{"formula": "Ir₂Zr", "sg": "I4₁/amd, No. 141", "case": "tantalum dopant on a zirconium site (Ta_Zr), 1 out of 8", "xc": "r²SCAN+SOC", "remark": "doubtful: it includes the strain energy of another functional's geometry", "substitution energy E_sub [eV]": 0.26}
{"formula": "Au₃PdLa₂Ge₄", "sg": "P-4m2, No. 115", "case": "gallium dopant on a germanium site (Ga_Ge) (site 2 of 3), 1 out of 16", "xc": "r²SCAN+SOC", "remark": "doubtful: it includes the strain energy of another functional's geometry", "substitution energy E_sub [eV]": -0.52}
{"formula": "ZrCdTlF₇", "sg": "Cmcm, No. 63", "case": "zinc dopant on a cadmium site (Zn_Cd), 1 out of 4", "xc": "PET-OMat-S (machine-learned potential)", "substitution energy E_sub [eV]": -0.05}
{"formula": "ZnIrF6", "sg": "R-3", "case": "Nb substituting for Ir, 1 in 4", "xc": "PBEsol", "substitution energy E_sub [eV]": -8.99}
{"formula": "rock-salt SnTe", "sg": "Fm-3m, No. 225", "case": "platinum dopant on a tin site (Pt_Sn), 1 out of 16", "xc": "SevenNet-l3i5 (machine-learned potential)", "substitution energy E_sub [eV]": 1.06}
{"formula": "SnS2", "sg": "R-3m", "case": "Ta substituting for Sn (site 2 of 2), 1 in 12", "xc": "PET-OMat-S+D3(BJ) (machine-learned potential)", "substitution energy E_sub [eV]": -1.26}
{"formula": "CrSiTe3", "sg": "R-3", "case": "Ge substituting for Si, 1 in 6", "xc": "rev-vdW-DF2", "substitution energy E_sub [eV]": 0.09}
{"formula": "Ti₄HfN₄", "sg": "I4/m, No. 87", "case": "lead dopant on a titanium site (Pb_Ti), 1 out of 16", "xc": "HSE06", "substitution energy E_sub [eV]": 8.16}